Relaxed structures from a DFT study of these cases:
- a 2-atom Zn cluster on bare TiN(100)
- a single Zn adatom on bare TiN(100)
- a 3-atom Zn cluster on bare TiN(100)
- a 4-atom Zn cluster on bare TiN(100)
- a 5-atom Zn cluster on bare TiN(100)
- a 6-atom Zn cluster on bare TiN(100)

They can include metastable forms and reference structures, such as a clean host or a free molecule. Learned potentials proposed many of the starting structures, and made any amorphous part.

A slab (N52Ti52Zn5), relaxed in RPBE with the first 52 atoms held:
109
Lattice="10.77 0 0 0 10.77 0 0 0 24.9" pbc="T T F"
N 0 0 2
Ti 2.071 0.414 2
N 4.142 0.828 2
Ti 6.214 1.243 2
N 8.285 1.657 2
Ti 10.356 2.071 2
N 1.657 2.485 2
Ti 3.728 2.9 2
N 5.799 3.314 2
Ti 7.87 3.728 2
N 9.942 4.142 2
Ti 1.243 4.556 2
N 3.314 4.971 2
Ti 5.385 5.385 2
N 7.456 5.799 2
Ti 9.527 6.214 2
N 0.828 6.628 2
Ti 2.9 7.042 2
N 4.971 7.456 2
Ti 7.042 7.87 2
N 9.113 8.285 2
Ti 0.414 8.699 2
N 2.485 9.113 2
Ti 4.556 9.527 2
N 6.628 9.942 2
Ti 8.699 10.356 2
Ti 0 0 4.112
N 2.071 0.414 4.112
Ti 4.142 0.828 4.112
N 6.214 1.243 4.112
Ti 8.285 1.657 4.112
N 10.356 2.071 4.112
Ti 1.657 2.485 4.112
N 3.728 2.9 4.112
Ti 5.799 3.314 4.112
N 7.87 3.728 4.112
Ti 9.942 4.142 4.112
N 1.243 4.556 4.112
Ti 3.314 4.971 4.112
N 5.385 5.385 4.112
Ti 7.456 5.799 4.112
N 9.527 6.214 4.112
Ti 0.828 6.628 4.112
N 2.9 7.042 4.112
Ti 4.971 7.456 4.112
N 7.042 7.87 4.112
Ti 9.113 8.285 4.112
N 0.414 8.699 4.112
Ti 2.485 9.113 4.112
N 4.556 9.527 4.112
Ti 6.628 9.942 4.112
N 8.699 10.356 4.112
N 0.001 0.001 6.303
Ti 2.071 0.408 6.276
N 4.141 0.829 6.279
Ti 6.213 1.243 6.269
N 8.284 1.656 6.28
Ti 10.356 2.077 6.276
N 1.657 2.484 6.293
Ti 3.725 2.905 6.279
N 5.8 3.315 6.281
Ti 7.872 3.734 6.275
N 9.942 4.143 6.292
Ti 1.243 4.555 6.28
N 3.313 4.971 6.292
Ti 5.381 5.389 6.273
N 7.454 5.801 6.3
Ti 9.522 6.215 6.288
N 0.829 6.626 6.278
Ti 2.902 7.047 6.287
N 4.973 7.457 6.298
Ti 7.048 7.869 6.275
N 9.113 8.284 6.296
Ti 0.413 8.699 6.288
N 2.485 9.113 6.296
Ti 4.551 9.522 6.278
N 6.627 9.942 6.279
Ti 8.704 10.35 6.277
Ti 10.768 0.016 8.348
Ti 4.144 0.834 8.306
Ti 8.282 1.653 8.306
Ti 1.659 2.482 8.334
Ti 5.803 3.315 8.307
Ti 0.833 6.605 8.311
Ti 4.98 7.463 8.35
Ti 6.625 9.945 8.306
Ti 9.932 4.13 8.353
N 1.243 4.551 8.449
Ti 3.324 4.962 8.353
Ti 7.443 5.802 8.355
N 9.533 6.204 8.413
N 2.898 7.031 8.416
Ti 9.103 8.297 8.372
N 0.415 8.698 8.407
Ti 2.492 9.127 8.372
N 2.076 0.421 8.475
N 6.214 1.245 8.475
N 10.352 2.061 8.478
N 3.736 2.89 8.471
N 7.861 3.721 8.461
N 5.393 5.382 8.469
N 7.029 7.881 8.468
N 4.566 9.543 8.458
N 8.691 10.363 8.47
Zn 9.354 6.53 10.822
Zn 2.89 7.418 10.823
Zn 0.434 8.463 10.758
Zn 10.75 4.349 11.312
Zn 2.491 4.868 11.307

A slab (N52Ti52Zn5), relaxed in PBEsol with the first 52 atoms held:
109
Lattice="10.77 0 0 0 10.77 0 0 0 24.9" pbc="T T F"
N 0 0 2
Ti 2.071 0.414 2
N 4.142 0.828 2
Ti 6.214 1.243 2
N 8.285 1.657 2
Ti 10.356 2.071 2
N 1.657 2.485 2
Ti 3.728 2.9 2
N 5.799 3.314 2
Ti 7.87 3.728 2
N 9.942 4.142 2
Ti 1.243 4.556 2
N 3.314 4.971 2
Ti 5.385 5.385 2
N 7.456 5.799 2
Ti 9.527 6.214 2
N 0.828 6.628 2
Ti 2.9 7.042 2
N 4.971 7.456 2
Ti 7.042 7.87 2
N 9.113 8.285 2
Ti 0.414 8.699 2
N 2.485 9.113 2
Ti 4.556 9.527 2
N 6.628 9.942 2
Ti 8.699 10.356 2
Ti 0 0 4.112
N 2.071 0.414 4.112
Ti 4.142 0.828 4.112
N 6.214 1.243 4.112
Ti 8.285 1.657 4.112
N 10.356 2.071 4.112
Ti 1.657 2.485 4.112
N 3.728 2.9 4.112
Ti 5.799 3.314 4.112
N 7.87 3.728 4.112
Ti 9.942 4.142 4.112
N 1.243 4.556 4.112
Ti 3.314 4.971 4.112
N 5.385 5.385 4.112
Ti 7.456 5.799 4.112
N 9.527 6.214 4.112
Ti 0.828 6.628 4.112
N 2.9 7.042 4.112
Ti 4.971 7.456 4.112
N 7.042 7.87 4.112
Ti 9.113 8.285 4.112
N 0.414 8.699 4.112
Ti 2.485 9.113 4.112
N 4.556 9.527 4.112
Ti 6.628 9.942 4.112
N 8.699 10.356 4.112
N 0.001 0.004 6.246
Ti 2.07 0.41 6.212
N 4.14 0.829 6.223
Ti 6.211 1.241 6.202
N 8.284 1.654 6.221
Ti 10.359 2.079 6.209
N 1.656 2.483 6.243
Ti 3.721 2.905 6.214
N 5.798 3.313 6.221
Ti 7.872 3.733 6.201
N 9.939 4.142 6.225
Ti 1.245 4.55 6.217
N 3.315 4.97 6.225
Ti 5.38 5.388 6.198
N 7.452 5.801 6.238
Ti 9.524 6.216 6.222
N 0.83 6.624 6.202
Ti 2.901 7.047 6.22
N 4.976 7.459 6.239
Ti 7.053 7.872 6.206
N 9.117 8.285 6.237
Ti 0.414 8.7 6.23
N 2.484 9.113 6.238
Ti 4.547 9.522 6.21
N 6.627 9.941 6.222
Ti 8.706 10.348 6.209
Ti 10.767 0.03 8.241
Ti 4.142 0.833 8.206
Ti 8.279 1.648 8.202
Ti 5.804 3.31 8.201
Ti 7.432 5.798 8.239
Ti 0.841 6.566 8.187
Ti 4.994 7.467 8.241
Ti 6.623 9.943 8.204
Ti 1.659 2.494 8.253
N 7.854 3.716 8.335
Ti 9.905 4.119 8.251
N 1.244 4.551 8.321
Ti 3.354 4.967 8.251
N 5.401 5.382 8.342
N 9.528 6.204 8.278
N 2.903 7.034 8.278
Ti 9.101 8.308 8.268
N 0.414 8.702 8.303
Ti 2.49 9.135 8.27
N 4.566 9.543 8.347
N 2.075 0.421 8.362
N 6.213 1.244 8.351
N 10.344 2.058 8.364
N 3.744 2.89 8.355
N 7.031 7.88 8.355
N 8.691 10.362 8.356
Zn 9.625 6.337 10.387
Zn 2.761 7.126 10.389
Zn 0.5 8.255 10.418
Zn 0.091 4.204 10.893
Zn 2.438 4.684 10.889

A slab (N52Ti52Zn5), relaxed in RPBE with the first 52 atoms held:
109
Lattice="10.77 0 0 0 10.77 0 0 0 24.9" pbc="T T F"
N 0 0 2
Ti 2.071 0.414 2
N 4.142 0.828 2
Ti 6.214 1.243 2
N 8.285 1.657 2
Ti 10.356 2.071 2
N 1.657 2.485 2
Ti 3.728 2.9 2
N 5.799 3.314 2
Ti 7.87 3.728 2
N 9.942 4.142 2
Ti 1.243 4.556 2
N 3.314 4.971 2
Ti 5.385 5.385 2
N 7.456 5.799 2
Ti 9.527 6.214 2
N 0.828 6.628 2
Ti 2.9 7.042 2
N 4.971 7.456 2
Ti 7.042 7.87 2
N 9.113 8.285 2
Ti 0.414 8.699 2
N 2.485 9.113 2
Ti 4.556 9.527 2
N 6.628 9.942 2
Ti 8.699 10.356 2
Ti 0 0 4.112
N 2.071 0.414 4.112
Ti 4.142 0.828 4.112
N 6.214 1.243 4.112
Ti 8.285 1.657 4.112
N 10.356 2.071 4.112
Ti 1.657 2.485 4.112
N 3.728 2.9 4.112
Ti 5.799 3.314 4.112
N 7.87 3.728 4.112
Ti 9.942 4.142 4.112
N 1.243 4.556 4.112
Ti 3.314 4.971 4.112
N 5.385 5.385 4.112
Ti 7.456 5.799 4.112
N 9.527 6.214 4.112
Ti 0.828 6.628 4.112
N 2.9 7.042 4.112
Ti 4.971 7.456 4.112
N 7.042 7.87 4.112
Ti 9.113 8.285 4.112
N 0.414 8.699 4.112
Ti 2.485 9.113 4.112
N 4.556 9.527 4.112
Ti 6.628 9.942 4.112
N 8.699 10.356 4.112
N 0 0 6.276
Ti 2.07 0.418 6.266
N 4.142 0.832 6.281
Ti 6.216 1.248 6.269
N 8.286 1.659 6.279
Ti 10.353 2.077 6.276
N 1.655 2.485 6.296
Ti 3.722 2.916 6.295
N 5.801 3.313 6.296
Ti 7.877 3.734 6.272
N 9.943 4.144 6.309
Ti 1.241 4.558 6.296
N 3.314 4.971 6.264
Ti 5.385 5.383 6.296
N 7.455 5.798 6.31
Ti 9.522 6.207 6.271
N 0.827 6.629 6.298
Ti 2.905 7.026 6.295
N 4.973 7.457 6.295
Ti 7.045 7.865 6.275
N 9.112 8.283 6.279
Ti 0.412 8.693 6.269
N 2.486 9.109 6.282
Ti 4.558 9.524 6.266
N 6.628 9.942 6.275
Ti 8.699 10.356 6.271
Ti 4.143 0.822 8.304
Ti 8.289 1.656 8.308
Ti 5.817 3.302 8.348
Ti 3.313 4.969 8.339
Ti 9.108 8.285 8.307
Ti 2.485 9.12 8.305
Ti 6.63 9.945 8.301
Ti 10.767 10.766 8.301
Ti 1.642 2.468 8.351
Ti 9.936 4.144 8.381
N 1.253 4.557 8.404
N 5.376 5.383 8.403
Ti 7.461 5.798 8.377
Ti 0.81 6.64 8.351
Ti 4.985 7.473 8.351
N 2.069 0.409 8.475
N 6.217 1.238 8.473
N 10.352 2.054 8.457
N 3.735 2.878 8.458
N 7.878 3.716 8.472
N 9.519 6.226 8.472
N 2.895 7.064 8.459
N 7.045 7.887 8.458
N 0.411 8.703 8.473
N 4.559 9.533 8.474
N 8.699 10.356 8.473
Zn 5.64 5.482 10.843
Zn 0.91 4.467 10.855
Zn 2.983 6.312 10.948
Zn 3.551 3.654 10.973
Zn 3.414 5.036 13.255

A slab (N52Ti52Zn5), relaxed in PBEsol with the first 52 atoms held:
109
Lattice="10.77 0 0 0 10.77 0 0 0 24.9" pbc="T T F"
N 0 0 2
Ti 2.071 0.414 2
N 4.142 0.828 2
Ti 6.214 1.243 2
N 8.285 1.657 2
Ti 10.356 2.071 2
N 1.657 2.485 2
Ti 3.728 2.9 2
N 5.799 3.314 2
Ti 7.87 3.728 2
N 9.942 4.142 2
Ti 1.243 4.556 2
N 3.314 4.971 2
Ti 5.385 5.385 2
N 7.456 5.799 2
Ti 9.527 6.214 2
N 0.828 6.628 2
Ti 2.9 7.042 2
N 4.971 7.456 2
Ti 7.042 7.87 2
N 9.113 8.285 2
Ti 0.414 8.699 2
N 2.485 9.113 2
Ti 4.556 9.527 2
N 6.628 9.942 2
Ti 8.699 10.356 2
Ti 0 0 4.112
N 2.071 0.414 4.112
Ti 4.142 0.828 4.112
N 6.214 1.243 4.112
Ti 8.285 1.657 4.112
N 10.356 2.071 4.112
Ti 1.657 2.485 4.112
N 3.728 2.9 4.112
Ti 5.799 3.314 4.112
N 7.87 3.728 4.112
Ti 9.942 4.142 4.112
N 1.243 4.556 4.112
Ti 3.314 4.971 4.112
N 5.385 5.385 4.112
Ti 7.456 5.799 4.112
N 9.527 6.214 4.112
Ti 0.828 6.628 4.112
N 2.9 7.042 4.112
Ti 4.971 7.456 4.112
N 7.042 7.87 4.112
Ti 9.113 8.285 4.112
N 0.414 8.699 4.112
Ti 2.485 9.113 4.112
N 4.556 9.527 4.112
Ti 6.628 9.942 4.112
N 8.699 10.356 4.112
N 0 -0.001 6.218
Ti 2.068 0.423 6.198
N 4.141 0.83 6.233
Ti 6.213 1.25 6.203
N 8.286 1.658 6.22
Ti 10.36 2.076 6.206
N 1.655 2.485 6.239
Ti 3.724 2.916 6.241
N 5.8 3.312 6.238
Ti 7.866 3.73 6.199
N 9.94 4.143 6.246
Ti 1.248 4.558 6.225
N 3.314 4.971 6.179
Ti 5.38 5.384 6.225
N 7.458 5.798 6.246
Ti 9.532 6.212 6.199
N 0.827 6.63 6.238
Ti 2.903 7.026 6.241
N 4.973 7.457 6.239
Ti 7.038 7.866 6.206
N 9.111 8.284 6.22
Ti 0.414 8.692 6.203
N 2.486 9.111 6.233
Ti 4.56 9.519 6.198
N 6.628 9.942 6.218
Ti 8.699 10.356 6.202
Ti 4.15 0.804 8.211
Ti 8.293 1.655 8.202
Ti 9.923 4.139 8.25
Ti 3.314 4.971 8.183
Ti 7.475 5.803 8.25
Ti 9.104 8.287 8.202
Ti 2.478 9.138 8.211
Ti 6.635 9.949 8.199
Ti 10.763 10.763 8.199
N 10.346 2.055 8.345
Ti 1.629 2.457 8.267
Ti 5.836 3.298 8.264
N 1.236 4.556 8.276
N 5.392 5.386 8.275
Ti 0.792 6.644 8.264
Ti 4.999 7.485 8.267
N 7.052 7.886 8.345
N 2.065 0.405 8.36
N 6.223 1.235 8.355
N 3.735 2.868 8.356
N 7.882 3.719 8.354
N 9.515 6.223 8.354
N 2.893 7.074 8.356
N 0.405 8.707 8.355
N 4.562 9.536 8.36
N 8.699 10.356 8.351
Zn 3.636 3.413 10.402
Zn 1.396 4.573 10.387
Zn 5.227 5.369 10.387
Zn 2.989 6.529 10.402
Zn 3.313 4.973 12.357

A slab (N52Ti52Zn6), relaxed in r2SCAN+rVV10 with the first 52 atoms held:
110
Lattice="10.77 0 0 0 10.77 0 0 0 24.9" pbc="T T F"
N 0 0 2
Ti 2.071 0.414 2
N 4.142 0.828 2
Ti 6.214 1.243 2
N 8.285 1.657 2
Ti 10.356 2.071 2
N 1.657 2.485 2
Ti 3.728 2.9 2
N 5.799 3.314 2
Ti 7.87 3.728 2
N 9.942 4.142 2
Ti 1.243 4.556 2
N 3.314 4.971 2
Ti 5.385 5.385 2
N 7.456 5.799 2
Ti 9.527 6.214 2
N 0.828 6.628 2
Ti 2.9 7.042 2
N 4.971 7.456 2
Ti 7.042 7.87 2
N 9.113 8.285 2
Ti 0.414 8.699 2
N 2.485 9.113 2
Ti 4.556 9.527 2
N 6.628 9.942 2
Ti 8.699 10.356 2
Ti 0 0 4.112
N 2.071 0.414 4.112
Ti 4.142 0.828 4.112
N 6.214 1.243 4.112
Ti 8.285 1.657 4.112
N 10.356 2.071 4.112
Ti 1.657 2.485 4.112
N 3.728 2.9 4.112
Ti 5.799 3.314 4.112
N 7.87 3.728 4.112
Ti 9.942 4.142 4.112
N 1.243 4.556 4.112
Ti 3.314 4.971 4.112
N 5.385 5.385 4.112
Ti 7.456 5.799 4.112
N 9.527 6.214 4.112
Ti 0.828 6.628 4.112
N 2.9 7.042 4.112
Ti 4.971 7.456 4.112
N 7.042 7.87 4.112
Ti 9.113 8.285 4.112
N 0.414 8.699 4.112
Ti 2.485 9.113 4.112
N 4.556 9.527 4.112
Ti 6.628 9.942 4.112
N 8.699 10.356 4.112
Ti 2.07 0.407 6.235
N 4.145 0.827 6.246
Ti 6.223 1.246 6.235
Ti 10.356 2.063 6.246
Ti 3.725 2.899 6.223
Ti 7.869 3.726 6.245
N 9.942 4.142 6.208
Ti 1.256 4.547 6.224
Ti 5.385 5.385 6.228
Ti 9.514 6.223 6.224
N 0.828 6.628 6.208
Ti 2.901 7.044 6.245
Ti 7.045 7.871 6.223
Ti 0.414 8.707 6.246
Ti 4.547 9.524 6.235
N 6.625 9.943 6.246
Ti 8.7 10.363 6.235
N 0 0 6.277
N 8.286 1.659 6.268
N 1.659 2.478 6.258
N 5.798 3.314 6.261
N 3.318 4.97 6.257
N 7.452 5.801 6.257
N 4.972 7.457 6.261
N 9.111 8.292 6.258
N 2.485 9.111 6.268
Ti 4.145 0.821 8.249
Ti 9.957 4.158 8.205
Ti 0.813 6.612 8.204
Ti 6.625 9.95 8.249
Ti 0 0 8.303
Ti 8.283 1.661 8.332
N 10.366 2.075 8.348
Ti 1.683 2.467 8.315
Ti 5.784 3.311 8.269
N 1.245 4.554 8.283
Ti 3.333 4.963 8.316
Ti 7.437 5.807 8.316
N 9.525 6.216 8.283
Ti 4.986 7.459 8.269
Ti 9.087 8.303 8.315
N 0.404 8.695 8.347
Ti 2.487 9.109 8.332
N 2.083 0.41 8.385
N 6.211 1.24 8.388
N 3.743 2.89 8.383
N 7.87 3.739 8.351
N 5.385 5.385 8.383
N 2.9 7.032 8.351
N 7.027 7.88 8.383
N 4.559 9.53 8.388
N 8.687 10.361 8.386
Zn 1.176 4.57 10.423
Zn 9.594 6.2 10.422
Zn 10.402 2.516 10.501
Zn 8.347 3.97 10.525
Zn 2.422 6.801 10.527
Zn 0.367 8.255 10.5

A slab (N52Ti52Zn6), relaxed in r2SCAN+rVV10 with the first 52 atoms held:
110
Lattice="10.77 0 0 0 10.77 0 0 0 24.9" pbc="T T F"
N 0 0 2
Ti 2.071 0.414 2
N 4.142 0.828 2
Ti 6.214 1.243 2
N 8.285 1.657 2
Ti 10.356 2.071 2
N 1.657 2.485 2
Ti 3.728 2.9 2
N 5.799 3.314 2
Ti 7.87 3.728 2
N 9.942 4.142 2
Ti 1.243 4.556 2
N 3.314 4.971 2
Ti 5.385 5.385 2
N 7.456 5.799 2
Ti 9.527 6.214 2
N 0.828 6.628 2
Ti 2.9 7.042 2
N 4.971 7.456 2
Ti 7.042 7.87 2
N 9.113 8.285 2
Ti 0.414 8.699 2
N 2.485 9.113 2
Ti 4.556 9.527 2
N 6.628 9.942 2
Ti 8.699 10.356 2
Ti 0 0 4.112
N 2.071 0.414 4.112
Ti 4.142 0.828 4.112
N 6.214 1.243 4.112
Ti 8.285 1.657 4.112
N 10.356 2.071 4.112
Ti 1.657 2.485 4.112
N 3.728 2.9 4.112
Ti 5.799 3.314 4.112
N 7.87 3.728 4.112
Ti 9.942 4.142 4.112
N 1.243 4.556 4.112
Ti 3.314 4.971 4.112
N 5.385 5.385 4.112
Ti 7.456 5.799 4.112
N 9.527 6.214 4.112
Ti 0.828 6.628 4.112
N 2.9 7.042 4.112
Ti 4.971 7.456 4.112
N 7.042 7.87 4.112
Ti 9.113 8.285 4.112
N 0.414 8.699 4.112
Ti 2.485 9.113 4.112
N 4.556 9.527 4.112
Ti 6.628 9.942 4.112
N 8.699 10.356 4.112
Ti 2.066 0.415 6.239
N 4.139 0.83 6.241
Ti 6.211 1.243 6.219
N 8.285 1.654 6.241
Ti 10.361 2.084 6.231
Ti 3.717 2.912 6.233
N 5.799 3.314 6.241
Ti 7.877 3.734 6.221
Ti 1.244 4.551 6.228
Ti 5.38 5.387 6.22
N 0.83 6.625 6.23
Ti 7.049 7.868 6.226
Ti 4.546 9.521 6.228
N 6.626 9.941 6.239
Ti 8.708 10.347 6.231
N 0.001 0.002 6.267
N 1.656 2.484 6.259
N 9.939 4.14 6.253
N 3.317 4.97 6.252
N 7.457 5.8 6.263
Ti 9.531 6.211 6.256
Ti 2.898 7.038 6.254
N 4.972 7.456 6.264
N 9.116 8.283 6.257
Ti 0.418 8.693 6.253
N 2.485 9.113 6.259
Ti 4.14 0.84 8.239
Ti 8.278 1.647 8.239
Ti 5.804 3.31 8.237
Ti 6.616 9.945 8.237
Ti 0 0.033 8.285
Ti 1.656 2.507 8.306
Ti 9.917 4.107 8.335
N 1.246 4.545 8.299
Ti 3.348 4.951 8.335
Ti 7.436 5.792 8.287
N 9.528 6.207 8.324
Ti 0.844 6.549 8.254
N 2.903 7.037 8.324
Ti 4.996 7.46 8.289
Ti 9.082 8.316 8.306
N 0.414 8.7 8.318
Ti 2.504 9.15 8.309
N 2.078 0.421 8.392
N 6.213 1.244 8.382
N 10.342 2.052 8.38
N 3.748 2.887 8.37
N 7.856 3.713 8.362
N 5.403 5.378 8.372
N 7.03 7.882 8.385
N 4.564 9.545 8.373
N 8.687 10.362 8.382
Zn 9.597 6.288 10.419
Zn 2.805 7.092 10.42
Zn 0.477 8.376 10.392
Zn 0.088 4.156 10.99
Zn 2.466 4.64 10.99
Zn 0.868 6.416 11.914

A slab (N52Ti52Zn6), relaxed in RPBE with the first 52 atoms held:
110
Lattice="10.77 0 0 0 10.77 0 0 0 24.9" pbc="T T F"
N 0 0 2
Ti 2.071 0.414 2
N 4.142 0.828 2
Ti 6.214 1.243 2
N 8.285 1.657 2
Ti 10.356 2.071 2
N 1.657 2.485 2
Ti 3.728 2.9 2
N 5.799 3.314 2
Ti 7.87 3.728 2
N 9.942 4.142 2
Ti 1.243 4.556 2
N 3.314 4.971 2
Ti 5.385 5.385 2
N 7.456 5.799 2
Ti 9.527 6.214 2
N 0.828 6.628 2
Ti 2.9 7.042 2
N 4.971 7.456 2
Ti 7.042 7.87 2
N 9.113 8.285 2
Ti 0.414 8.699 2
N 2.485 9.113 2
Ti 4.556 9.527 2
N 6.628 9.942 2
Ti 8.699 10.356 2
Ti 0 0 4.112
N 2.071 0.414 4.112
Ti 4.142 0.828 4.112
N 6.214 1.243 4.112
Ti 8.285 1.657 4.112
N 10.356 2.071 4.112
Ti 1.657 2.485 4.112
N 3.728 2.9 4.112
Ti 5.799 3.314 4.112
N 7.87 3.728 4.112
Ti 9.942 4.142 4.112
N 1.243 4.556 4.112
Ti 3.314 4.971 4.112
N 5.385 5.385 4.112
Ti 7.456 5.799 4.112
N 9.527 6.214 4.112
Ti 0.828 6.628 4.112
N 2.9 7.042 4.112
Ti 4.971 7.456 4.112
N 7.042 7.87 4.112
Ti 9.113 8.285 4.112
N 0.414 8.699 4.112
Ti 2.485 9.113 4.112
N 4.556 9.527 4.112
Ti 6.628 9.942 4.112
N 8.699 10.356 4.112
N 0 0 6.301
Ti 2.059 0.416 6.282
N 4.141 0.828 6.277
Ti 6.218 1.242 6.264
N 8.288 1.656 6.296
Ti 10.365 2.059 6.308
N 1.657 2.483 6.297
Ti 3.721 2.898 6.273
N 5.798 3.313 6.276
Ti 7.876 3.729 6.266
N 9.943 4.14 6.295
Ti 1.243 4.548 6.287
N 3.313 4.97 6.291
Ti 5.385 5.385 6.266
N 7.457 5.8 6.291
Ti 9.527 6.222 6.285
N 0.827 6.63 6.295
Ti 2.897 7.04 6.268
N 4.971 7.457 6.275
Ti 7.048 7.873 6.274
N 9.114 8.287 6.298
Ti 0.405 8.711 6.308
N 2.482 9.114 6.297
Ti 4.552 9.528 6.265
N 6.629 9.942 6.277
Ti 8.711 10.354 6.281
Ti 4.151 0.826 8.302
Ti 8.265 1.655 8.334
Ti 5.795 3.312 8.302
Ti 9.921 4.141 8.342
Ti 3.33 4.976 8.334
Ti 7.441 5.794 8.331
Ti 0.847 6.631 8.344
Ti 4.973 7.458 8.299
Ti 2.503 9.116 8.335
Ti 6.619 9.943 8.301
Ti 0 0.001 8.417
N 10.351 2.081 8.449
Ti 1.688 2.478 8.376
N 1.24 4.566 8.438
N 9.528 6.204 8.438
Ti 9.085 8.291 8.377
N 0.419 8.689 8.449
N 2.096 0.415 8.45
N 6.212 1.244 8.48
N 3.746 2.892 8.462
N 7.849 3.728 8.452
N 5.385 5.385 8.486
N 2.92 7.042 8.451
N 7.025 7.878 8.46
N 4.558 9.526 8.479
N 8.674 10.355 8.45
Zn 10.654 1.695 10.821
Zn 0.127 9.125 10.841
Zn 1.453 4.084 10.886
Zn 9.314 6.741 10.929
Zn 9.506 4.082 11.31
Zn 1.266 6.74 11.296

A slab (N52Ti52Zn6), relaxed in PBEsol with the first 52 atoms held:
110
Lattice="10.77 0 0 0 10.77 0 0 0 24.9" pbc="T T F"
N 0 0 2
Ti 2.071 0.414 2
N 4.142 0.828 2
Ti 6.214 1.243 2
N 8.285 1.657 2
Ti 10.356 2.071 2
N 1.657 2.485 2
Ti 3.728 2.9 2
N 5.799 3.314 2
Ti 7.87 3.728 2
N 9.942 4.142 2
Ti 1.243 4.556 2
N 3.314 4.971 2
Ti 5.385 5.385 2
N 7.456 5.799 2
Ti 9.527 6.214 2
N 0.828 6.628 2
Ti 2.9 7.042 2
N 4.971 7.456 2
Ti 7.042 7.87 2
N 9.113 8.285 2
Ti 0.414 8.699 2
N 2.485 9.113 2
Ti 4.556 9.527 2
N 6.628 9.942 2
Ti 8.699 10.356 2
Ti 0 0 4.112
N 2.071 0.414 4.112
Ti 4.142 0.828 4.112
N 6.214 1.243 4.112
Ti 8.285 1.657 4.112
N 10.356 2.071 4.112
Ti 1.657 2.485 4.112
N 3.728 2.9 4.112
Ti 5.799 3.314 4.112
N 7.87 3.728 4.112
Ti 9.942 4.142 4.112
N 1.243 4.556 4.112
Ti 3.314 4.971 4.112
N 5.385 5.385 4.112
Ti 7.456 5.799 4.112
N 9.527 6.214 4.112
Ti 0.828 6.628 4.112
N 2.9 7.042 4.112
Ti 4.971 7.456 4.112
N 7.042 7.87 4.112
Ti 9.113 8.285 4.112
N 0.414 8.699 4.112
Ti 2.485 9.113 4.112
N 4.556 9.527 4.112
Ti 6.628 9.942 4.112
N 8.699 10.356 4.112
Ti 2.07 0.407 6.213
N 4.144 0.826 6.225
Ti 6.222 1.246 6.212
N 8.285 1.658 6.243
Ti 10.356 2.063 6.225
N 1.66 2.478 6.235
Ti 3.726 2.899 6.203
N 5.798 3.313 6.24
Ti 7.869 3.727 6.224
N 9.942 4.142 6.19
Ti 1.256 4.547 6.206
N 3.319 4.968 6.234
Ti 5.385 5.385 6.207
N 7.451 5.801 6.234
Ti 9.514 6.223 6.206
N 0.828 6.628 6.19
Ti 2.901 7.043 6.224
N 4.972 7.457 6.24
Ti 7.045 7.871 6.203
N 9.11 8.292 6.235
Ti 0.414 8.707 6.225
N 2.485 9.111 6.243
Ti 4.548 9.524 6.212
N 6.626 9.944 6.225
Ti 8.7 10.363 6.213
N 0 0 6.257
Ti 4.145 0.821 8.21
Ti 5.783 3.31 8.23
Ti 9.957 4.157 8.169
Ti 0.814 6.613 8.169
Ti 4.987 7.46 8.23
Ti 6.624 9.949 8.21
Ti 0 0 8.263
Ti 8.282 1.66 8.278
N 10.365 2.074 8.323
Ti 1.683 2.467 8.266
N 7.868 3.737 8.328
N 1.244 4.555 8.263
Ti 3.333 4.963 8.268
Ti 7.437 5.807 8.268
N 9.526 6.215 8.263
N 2.902 7.033 8.328
Ti 9.087 8.303 8.266
N 0.405 8.696 8.323
Ti 2.488 9.109 8.278
N 2.084 0.41 8.357
N 6.21 1.24 8.357
N 3.743 2.89 8.355
N 5.385 5.385 8.356
N 7.027 7.88 8.355
N 4.56 9.53 8.357
N 8.686 10.36 8.357
Zn 1.171 4.57 10.389
Zn 9.599 6.2 10.389
Zn 10.406 2.522 10.46
Zn 8.353 3.98 10.486
Zn 2.417 6.79 10.487
Zn 0.364 8.248 10.459
